amorphous Ga-Zn oxide (Ga:Zn = 2:1), Ga atom (bonded to 5 O at 1.84 to 2.30 Å), defect-free, quenched sample 8 / r2SCAN with semicore states (remark: such values missed their lab check; a learned potential made the glass) / quadrupole coupling C_Q of ⁷¹Ga: -15.7 MHz
amorphous gallium-zinc oxide (1:1 Ga:Zn), Ga atom (bonded to 4 O; 3.53 Å from the defect) (the higher in coupling of 2 such) at an O vacancy with one H 2.4 Å away (charge -1; as H on metal; the missing O was bonded to 1 Ga and 2 Zn; the metals nearest to the vacant site are Ga at 1.4 Å, Zn at 1.6 Å, Zn at 1.7 Å, Ga at 3.3 Å and Ga at 3.4 Å) / HSE06 on r2SCAN geometries (remark: such values missed their lab check; a learned potential made the glass; metals trap two of the electrons) / quadrupole coupling C_Q of ⁷¹Ga: 16.5 MHz